First-principles data

Ti2GeSi3 [C2, no. 5], neutral silicon vacancy (next to 2 Ge, 3 Si and 5 Ti), 36-atom supercell; PBEsol; electronic density of states near the Fermi level (within about 0.4 eV): 0.456 states/eV per atom
WRu [P-6m2, no. 187], neutral ruthenium vacancy, 36-atom supercell; r2SCAN; electronic density of states near the Fermi level (within about 0.4 eV): 0.826 states/eV per atom
Fe3NiI4Br4, 2D sheet; PBEsol; electronic density of states near the Fermi level (within about 0.4 eV): 0.841 states/eV per atom; near-E_F spin polarization: -82.05 %; largest single-site spin moment (m_max): 3.341 μB
Sn3Ge3Si2 [P3m1, no. 156], neutral silicon self-interstitial, 32-atom supercell; PBE; electronic density of states near the Fermi level (within about 0.4 eV): 0.208 states/eV per atom
2H-TaS2, neutral tantalum vacancy, 24-atom supercell; PBE+D3(BJ) (remark: doubtful); electronic density of states near the Fermi level (within about 0.4 eV): 0.589 states/eV per atom
Co2Zn11 [I-43m]; PBEsol (remark: doubtful); electronic density of states near the Fermi level (within about 0.4 eV): 0.413 states/eV per atom
delta-TiH2, neutral hydrogen vacancy, 48-atom supercell; r2SCAN; electronic density of states near the Fermi level (within about 0.4 eV): 0.460 states/eV per atom
TiV2NbSi4 [Pmm2, no. 25]; r2SCAN; electronic density of states near the Fermi level (within about 0.4 eV): 0.567 states/eV per atom
AuBe5-type ZrNi5 [F-43m]; r2SCAN (remark: doubtful); electronic density of states near the Fermi level (within about 0.4 eV): 0.878 states/eV per atom; near-E_F spin polarization: -48.07 %
Hf2Ag [I4/mmm, no. 139], hafnium-site scandium, 25% Sc doping; r2SCAN; electronic density of states near the Fermi level (within about 0.4 eV): 0.606 states/eV per atom
Lu2AlGaB8 [Amm2], neutral Lu vacancy, 24-atom cell; r2SCAN; electronic density of states near the Fermi level (within about 0.4 eV): 0.139 states/eV per atom
NbWS2Se2 [P3m1, no. 156], sulfur-site arsenic (next to 3 Nb), 1/8 substitution; PBE+D3(BJ); electronic density of states near the Fermi level (within about 0.4 eV): 0.416 states/eV per atom
GaNi2Al [Fm-3m], neutral Ga vacancy, 32-atom cell; TPSS; electronic density of states near the Fermi level (within about 0.4 eV): 0.488 states/eV per atom
HfTaSe4, Bi substituting for Se (next to 2 Hf and 1 Ta) in a sheet, 6.25% Bi; LDA; electronic density of states near the Fermi level (within about 0.4 eV): 0.398 states/eV per atom
fluorite-type Al2Cu [Fm-3m, no. 225]; r2SCAN; electronic density of states near the Fermi level (within about 0.4 eV): 0.259 states/eV per atom
InAlNSb [R3m]; revTPSS (remark: doubtful); electronic density of states near the Fermi level (within about 0.4 eV): 0.231 states/eV per atom